orthorhombic Cs1 Te5 Ti1 U1 [Pmma] (biaxially strained by +2.4% in the (001) plane) was studied in HSE06 hybrid DFT, where its calculated electronic band gap equals 0.00 eV.